{"formula": "orthorhombic Au5La6Ge", "sg": "Immm, orthorhombic", "xc": "DFT-r2SCAN", "real part of the dielectric function at 633 nm": -7.7, "imaginary part of the relative permittivity at 633 nm": 14}
{"formula": "rhombohedral Pd6Sr2BP", "sg": "R-3m, rhombohedral", "xc": "DFT-r2SCAN", "real part of the dielectric function at 633 nm": -0.14, "imaginary part of the relative permittivity at 633 nm": 18}
{"formula": "tetragonal ZnNbZr2", "sg": "P4/mmm, tetragonal", "xc": "DFT-r2SCAN", "real part of the dielectric function at 633 nm": 0.45, "imaginary part of the relative permittivity at 633 nm": 18}
{"formula": "Ba2Mg4AlGe3", "sg": "P-4m2", "xc": "DFT-r2SCAN", "real part of the dielectric function at 633 nm": 9.0, "imaginary part of the relative permittivity at 633 nm": 12}
{"formula": "triclinic Sn2Ga2Ag5", "sg": "P-1, triclinic", "xc": "DFT-r2SCAN", "real part of the dielectric function at 633 nm": -17, "imaginary part of the relative permittivity at 633 nm": 28}
{"formula": "cubic Be4AuCu", "sg": "F-43m, cubic", "xc": "DFT-r2SCAN", "real part of the dielectric function at 633 nm": -1.1, "imaginary part of the relative permittivity at 633 nm": 15}
{"formula": "tetragonal Zn2Pt5Hf", "sg": "I4/mmm, tetragonal", "xc": "DFT-r2SCAN", "real part of the dielectric function at 633 nm": 13, "imaginary part of the relative permittivity at 633 nm": 21}
{"formula": "Mg3Ga4Al7", "sg": "C2/m", "xc": "DFT-r2SCAN", "real part of the dielectric function at 633 nm": -17, "imaginary part of the relative permittivity at 633 nm": 38}
{"formula": "monoclinic Au2CuLa", "sg": "C2/c, monoclinic", "xc": "DFT-r2SCAN", "real part of the dielectric function at 633 nm": -0.42, "imaginary part of the relative permittivity at 633 nm": 17}
{"formula": "Mn3CP", "sg": "Cmcm", "xc": "DFT-r2SCAN", "real part of the dielectric function at 633 nm": 1.3, "imaginary part of the relative permittivity at 633 nm": 22}
{"formula": "rhombohedral Ga3Pd4", "sg": "R-3, rhombohedral", "xc": "DFT-r2SCAN", "real part of the dielectric function at 633 nm": -7.5, "imaginary part of the relative permittivity at 633 nm": 16}
{"formula": "orthorhombic AuAgZr4N2", "sg": "Amm2, orthorhombic", "xc": "DFT-r2SCAN", "real part of the dielectric function at 633 nm": -2.8, "imaginary part of the relative permittivity at 633 nm": 20}
{"formula": "trigonal RhLaSr", "sg": "P3m1, trigonal", "xc": "r²SCAN+rVV10", "real part of the dielectric function at 633 nm": 0.20, "imaginary part of the relative permittivity at 633 nm": 14}
{"formula": "trigonal Ga2Mn2Si", "sg": "P-3m1, trigonal", "xc": "DFT-r2SCAN", "real part of the dielectric function at 633 nm": 2.0, "imaginary part of the relative permittivity at 633 nm": 18}
{"formula": "La2IrGa7", "sg": "P-4m2", "xc": "DFT-r2SCAN", "real part of the dielectric function at 633 nm": -5.2, "imaginary part of the relative permittivity at 633 nm": 36}
{"formula": "orthorhombic Mo5Sc", "sg": "Cmmm, orthorhombic", "xc": "DFT-r2SCAN", "real part of the dielectric function at 633 nm": -2.9, "imaginary part of the relative permittivity at 633 nm": 34}
{"formula": "tetragonal Ag6BO8S", "sg": "I41/amd, tetragonal", "xc": "DFT-r2SCAN", "real part of the dielectric function at 633 nm": 4.6, "imaginary part of the relative permittivity at 633 nm": 1.5}
{"formula": "C15 GdFe2", "sg": "Fd-3m", "xc": "DFT-r2SCAN", "real part of the dielectric function at 633 nm": 0.77, "imaginary part of the relative permittivity at 633 nm": 25}
{"formula": "orthorhombic Bi5Pd6Ca3", "sg": "Immm, orthorhombic", "xc": "DFT-r2SCAN", "real part of the dielectric function at 633 nm": -4.6, "imaginary part of the relative permittivity at 633 nm": 12}
{"formula": "HgSn2Bi2", "sg": "P4/mbm", "xc": "r²SCAN+rVV10", "real part of the dielectric function at 633 nm": -21, "imaginary part of the relative permittivity at 633 nm": 41}
{"formula": "tetragonal AlCu3", "sg": "I4/mmm, tetragonal", "xc": "DFT-r2SCAN", "real part of the dielectric function at 633 nm": -11, "imaginary part of the relative permittivity at 633 nm": 3.0}
{"formula": "LaAgAs", "sg": "P63/mmc", "xc": "DFT-r2SCAN", "real part of the dielectric function at 633 nm": 9.8, "imaginary part of the relative permittivity at 633 nm": 11}
{"formula": "Ca2YInO", "sg": "P4/mmm", "xc": "DFT-r2SCAN", "real part of the dielectric function at 633 nm": 6.7, "imaginary part of the relative permittivity at 633 nm": 16}
{"formula": "NiPtGe2", "sg": "Pmn21", "xc": "DFT-r2SCAN", "real part of the dielectric function at 633 nm": 3.2, "imaginary part of the relative permittivity at 633 nm": 23}
{"formula": "tetragonal AlGa7La2", "sg": "P-4m2, tetragonal", "xc": "DFT-r2SCAN", "real part of the dielectric function at 633 nm": -5.5, "imaginary part of the relative permittivity at 633 nm": 28}
{"formula": "tetragonal AgRu2Y3", "sg": "P4/mmm, tetragonal", "xc": "DFT-r2SCAN", "real part of the dielectric function at 633 nm": -1.9, "imaginary part of the relative permittivity at 633 nm": 13}
{"formula": "orthorhombic AlIn5Ca6", "sg": "Cmmm, orthorhombic", "xc": "DFT-r2SCAN", "real part of the dielectric function at 633 nm": -11, "imaginary part of the relative permittivity at 633 nm": 13}
{"formula": "Pt4Cu3Si", "sg": "I4/mmm", "xc": "DFT-r2SCAN", "real part of the dielectric function at 633 nm": -3.6, "imaginary part of the relative permittivity at 633 nm": 22}
{"formula": "Sr2CaPd3Sb4", "sg": "P-4m2", "xc": "r²SCAN+rVV10", "real part of the dielectric function at 633 nm": 2.5, "imaginary part of the relative permittivity at 633 nm": 7.4}
{"formula": "hexagonal Nb4C2PS", "sg": "P-6m2, hexagonal", "xc": "DFT-r2SCAN", "real part of the dielectric function at 633 nm": -3.7, "imaginary part of the relative permittivity at 633 nm": 14}
{"formula": "1T-VSe2", "sg": "P-3m1, trigonal", "xc": "r²SCAN+rVV10", "real part of the dielectric function at 633 nm": 4.0, "imaginary part of the relative permittivity at 633 nm": 16}
{"formula": "cubic Al2Ni6Er3", "sg": "Im-3m, cubic", "xc": "DFT-r2SCAN", "real part of the dielectric function at 633 nm": -11, "imaginary part of the relative permittivity at 633 nm": 35}